DFT results

Within r2SCAN, Mg2IrAl3 (P6_3/mmc, hexagonal) is found to have a volume of 16.6 Å³/atom.
Within r2SCAN, benitoite-type KMgP3O9 is found to have an electron density of states mass of 0.53 m_e, an effective density of conduction states at 300 K of 9.8e+18 per cm³, a distance to the next conduction band of 1.17 eV, a hole mass of 3.4 m_e, a hole density of states mass of 7.6 m_e and an effective density of valence states at 300 K of 5.2e+20 per cm³.
MnPd4Bi (C2/m, monoclinic) was studied in r2SCAN, where its log moment slope with log volume equals 0.29 and its hydrostatic bulk modulus equals 135 GPa.
Within r²SCAN+rVV10 shifted to the HSE06 gap, LiTlOsBr6 (P-31c, trigonal) is found to have a refractive index at 589 nm (across c) of 2.42 and a refractive index at 589 nm (along c) of 2.67.